Computed values

Within ωB97M-V//ωB97X-D3(BJ), the gas-phase protolysis W(CH3)6 + CH3OH → W(CH3O)(CH3)5 + CH4 (remark: this method missed its lab check on transition metals' reaction enthalpies) is found to have a heat of reaction ΔH at 298 K of -154.9 kJ mol⁻¹, a Gibbs free energy of reaction at 100 °C and 1 bar of -146.2 kJ mol⁻¹, a Gibbs free energy of reaction at 200 °C and 1 bar of -143.3 kJ mol⁻¹, a Gibbs free energy of reaction at 300 °C and 1 bar of -140.2 kJ mol⁻¹ and a Gibbs free energy of reaction at 400 °C and 1 bar of -136.9 kJ mol⁻¹. the protonolysis reaction Ti(NH₂)₃Cl(g) + NH₃(g) → Ti(NH₂)₄(g) + HCl(g) was studied in PBE0-D3(BJ)//ωB97X-D3(BJ) (remark: the same calculation in ωB97M-V missed its lab check on transition metals' reaction enthalpies), where its heat of reaction ΔH at 298 K equals 104.3 kJ mol⁻¹. Within ωB97M-V//ωB97X-D3(BJ), the gas-phase protolysis Co(EtCp)2 + HCl → Co(EtCp)Cl + EtCpH (EtCpH: 1-ethylcyclopentadiene) (remark: this method missed its lab check on transition metals' reaction enthalpies) is found to have a heat of reaction ΔH at 298 K of -0.5 kJ mol⁻¹, a Gibbs free energy of reaction at 100 °C and 1 bar of -31.2 kJ mol⁻¹, a Gibbs free energy of reaction at 200 °C and 1 bar of -38.4 kJ mol⁻¹, a Gibbs free energy of reaction at 300 °C and 1 bar of -45.2 kJ mol⁻¹ and a Gibbs free energy of reaction at 400 °C and 1 bar of -51.8 kJ mol⁻¹. Within PBE0-D3(BJ)//ωB97X-D3(BJ), the vapor-phase conversion of W(CH₃)₆ and OH into W(CH₂)(CH₃)₅ and H₂O by an abstraction mechanism (remark: the same calculation in ωB97M-V missed its lab check on transition metals' reaction enthalpies; a species has a lower, rearranged form) is found to have a heat of reaction ΔH at 298 K of -87.0 kJ mol⁻¹. Within CCSD(T)//ωB97X-D3(BJ), the bimolecular gas-phase exchange PtF₆ + TiCl₄ → PtClF₅ + TiCl₃F (remark: not checked against measurements; strong spin-orbit coupling is left out) is found to have a heat of reaction ΔH at 298 K of -97.3 kJ mol⁻¹. the protonolysis reaction CuCl(g) + CH₃CH₂OH(g) → Cu(CH₃CH₂O)(g) + HCl(g) was studied in r2SCAN-D4//ωB97X-D3(BJ) (remark: the same calculation in ωB97M-V missed its lab check on transition metals' reaction enthalpies), where its heat of reaction ΔH at 298 K equals 108.6 kJ mol⁻¹. Within r2SCAN-D4//ωB97X-D3(BJ), Mo(CO)₅ + GeH₄ → MoH(GeH₃)(CO)₅ (gas phase, oxidative addition) (remark: the same calculation in ωB97M-V missed its lab check on transition metals' reaction enthalpies; a species has a lower, rearranged form) is found to have a heat of reaction ΔH at 298 K of -30.2 kJ mol⁻¹. the gas-phase protolysis NbF5 + HBr → NbBrF4 + HF was studied in r2SCAN-D4//ωB97X-D3(BJ) (remark: the same calculation in ωB97M-V missed its lab check on transition metals' reaction enthalpies), where its heat of reaction ΔH at 298 K equals 32.8 kJ mol⁻¹. the gas-phase ligand exchange Cu(iPr-amd) + SiH(CH3)3 → CuH + Si(CH3)3(N(C(CH3)(NCH(CH3)2))(CH(CH3)2)) (iPr-amd: N,N'-diisopropylacetamidinate) was studied in PW6B95-D3(BJ)//ωB97X-D3(BJ) (remark: not checked against measurements), where its heat of reaction ΔH at 298 K equals 16.2 kJ mol⁻¹. the bimolecular gas-phase exchange SnH₂(CH₃)₂ + BH₃ → SnH₃(CH₃) + BH₂CH₃ was studied in CCSD(T)//ωB97X-D3(BJ) (remark: not checked against measurements), where its heat of reaction ΔH at 298 K equals -24.4 kJ mol⁻¹. the protonolysis reaction WO(OH)₂Cl₂(g) + H₂O(g) → WO(OH)₃Cl(g) + HCl(g) was studied in PW6B95-D3(BJ)//ωB97X-D3(BJ) (remark: the same calculation in ωB97M-V missed its lab check on transition metals' reaction enthalpies), where its heat of reaction ΔH at 298 K equals 14.7 kJ mol⁻¹. Within r2SCAN-D4//ωB97X-D3(BJ), Co(CH₂CHCH₂)(CO)₂ + HI → CoH(CH₂CHCH₂)I(CO)₂ (gas phase, oxidative addition) (remark: the same calculation in ωB97M-V missed its lab check on transition metals' reaction enthalpies; a species has a lower, rearranged form; the path may end in a higher isomer of the product) is found to have a heat of reaction ΔH at 298 K of -73.6 kJ mol⁻¹. Within PBE0-D3(BJ)//ωB97X-D3(BJ), the gas-phase ligand exchange SiF3CH2CH3 + Zn(C2H5)2 → SiF2(CH2CH3)2 + Zn(C2H5)F (remark: not checked against measurements) is found to have a heat of reaction ΔH at 298 K of 29.1 kJ mol⁻¹. Within PW6B95-D3(BJ)//ωB97X-D3(BJ) (ωB97X-V for some structures), NiCl₂ + N₂H₄ → Ni(NH₂)₂Cl₂ (gas phase, oxidative addition) (remark: the same calculation in ωB97M-V missed its lab check on transition metals' reaction enthalpies; spin-contaminated; a species has a lower, rearranged form; the path may end in a higher isomer of the product) is found to have a heat of reaction ΔH at 298 K of 39.6 kJ mol⁻¹. the gas-phase addition WOF4 + SiCl(CH3)3 → W(Si(CH3)3(O))ClF4 was studied in r2SCAN-D4//ωB97X-D3(BJ) (remark: not checked against measurements), where its heat of reaction ΔH at 298 K equals -58.0 kJ mol⁻¹. Within ωB97M-V//ωB97X-D3(BJ), the protonolysis reaction BBr₂Cl(g) + HCl(g) → BBrCl₂(g) + HBr(g) is found to have a heat of reaction ΔH at 298 K of -12.3 kJ mol⁻¹, a Gibbs free energy of reaction at 100 °C and 1 bar of -12.4 kJ mol⁻¹, a Gibbs free energy of reaction at 200 °C and 1 bar of -12.5 kJ mol⁻¹, a Gibbs free energy of reaction at 300 °C and 1 bar of -12.5 kJ mol⁻¹ and a Gibbs free energy of reaction at 400 °C and 1 bar of -12.5 kJ mol⁻¹. Within CCSD(T)//ωB97X-D3(BJ), the bimolecular gas-phase exchange WOF₄ + Ga(CH₃)₃ → WO(CH₃)F₃ + Ga(CH₃)₂F (remark: not checked against measurements) is found to have a heat of reaction ΔH at 298 K of 7.0 kJ mol⁻¹. the bimolecular gas-phase exchange TiH₂Br₂ + BH₃ → TiH₃Br + BH₂Br was studied in PBE0-D3(BJ)//ωB97X-D3(BJ) (remark: not checked against measurements), where its heat of reaction ΔH at 298 K equals 117.0 kJ mol⁻¹. the gas-phase abstraction Rh(acac)(cod) + CH3 → Rh(CH3C(O)CHC(CH2)O)(cod) + CH4 (acac: acetylacetonate, cod: 1,5-cyclooctadiene) was studied in PW6B95-D3(BJ)//ωB97X-D3(BJ) (remark: the same calculation in ωB97M-V missed its lab check on transition metals' reaction enthalpies), where its heat of reaction ΔH at 298 K equals -51.9 kJ mol⁻¹. Within r2SCAN-D4//ωB97X-D3(BJ), the gas-phase abstraction Ru(CH2CHCHCH2)(PhEt) + Br → Ru(cyclo[C(CH2CH2)CHCHCHCHCH])(CH2CHCHCH2) + HBr (PhEt: ethylbenzene) (remark: the same calculation in ωB97M-V missed its lab check on transition metals' reaction enthalpies) is found to have a heat of reaction ΔH at 298 K of 37.0 kJ mol⁻¹. the gas-phase abstraction ScCl3 + GeH3 → ScCl2 + GeH3Cl was studied in ωB97M-V//ωB97X-D3(BJ) (remark: this method missed its lab check on transition metals' reaction enthalpies), where its heat of reaction ΔH at 298 K equals 78.5 kJ mol⁻¹, its Gibbs free energy of reaction at 100 °C and 1 bar equals 81.5 kJ mol⁻¹, its Gibbs free energy of reaction at 200 °C and 1 bar equals 82.4 kJ mol⁻¹, its Gibbs free energy of reaction at 300 °C and 1 bar equals 83.4 kJ mol⁻¹ and its Gibbs free energy of reaction at 400 °C and 1 bar equals 84.3 kJ mol⁻¹. the bimolecular gas-phase exchange SiCl(CH₂CH₃)₂(CH₃) + Zn(C₂H₅)₂ → SiCl(CH₂CH₃)₃ + Zn(C₂H₅)(CH₃) was studied in PW6B95-D3(BJ)//ωB97X-D3(BJ) (remark: not checked against measurements), where its heat of reaction ΔH at 298 K equals -10.6 kJ mol⁻¹. the gas-phase abstraction IrH(PF3)4 + NH2 → Ir(PF3)4 + NH3 was studied in PW6B95-D3(BJ)//ωB97X-D3(BJ) (remark: the same calculation in ωB97M-V missed its lab check on transition metals' reaction enthalpies; strong spin-orbit coupling is left out), where its heat of reaction ΔH at 298 K equals -108.7 kJ mol⁻¹. Within PBE0-D3(BJ)//ωB97X-D3(BJ), the bimolecular gas-phase exchange WH(O)₂Cl + BH₃ → WH₂(O)₂ + BH₂Cl (remark: not checked against measurements) is found to have a heat of reaction ΔH at 298 K of 51.5 kJ mol⁻¹.